DFT results

compound  space group  case  functional  remark  result
Rh3Ni2Y5(10-11) surface  R-3m, #166  -  r2SCAN  -  γ_surf 1.4 J m⁻²
SnGa3Mn11Ta  Pm-3m, #221  -  r2SCAN  -  bulk modulus 98 GPa
Ni2O3  R-3c, #167  -  r2SCAN+U  -  V/N 9 Å³ per atom
SrTi2SnO6  R3m  -  r2SCAN  -  V/N 12 Å³ per atom
SnTiF6  P1, #1  -  r2SCAN  -  static relative permittivity 20
BaSn5S6  Pmn21  (301) surface  r2SCAN+rVV10  -  γ_surf 0.4 J m⁻²
delafossite AgRhO2  R-3m  -  PBEsol  -  bulk modulus 166 GPa
PtFeNaO4  Pmc2_1, #26  temperature: 300, mass of: Pt, mass: 55.9  Boltzmann equation in r2SCAN+U, with Pt's mass set to 55.9  without scattering by spins  Tr(κph)/3 at room temperature from the phonon Boltzmann equation at the r2SCAN+U level, with one atomic species assigned a different mass 10.84 W/m·K; lattice thermal conductivity along the most conductive direction at room temperature from the Boltzmann transport equation (r2SCAN+U, atomic mass of one element changed) 19.57 W/m·K; lattice thermal conductivity along the least conductive direction at room temperature (BTE, r2SCAN+U, atomic mass of one element modified) 5.93 W/m·K; ratio of highest to lowest directional lattice thermal conductivity at room temperature from the Boltzmann transport equation with r2SCAN+U and a modified atomic mass for one element 3.30; mean lattice thermal conductivity κl at room temperature with all elements monoisotopic and one assigned a different mass (Boltzmann transport, r2SCAN with a Hubbard U) 10.88 W/m·K; a-axis lattice thermal conductivity at room temperature (BTE, r2SCAN+U, atomic mass of one element modified) 19.57 W/m·K